According to PBE, CaGe₂Sn₃O₆ (space group Cm, no. 8) (remark: doubtful: the cell and its end members may not have kept one structure) has a formation energy referenced to the P4mm phases of CaSnO₂ and GeSnO₂ of -17.25 meV/atom.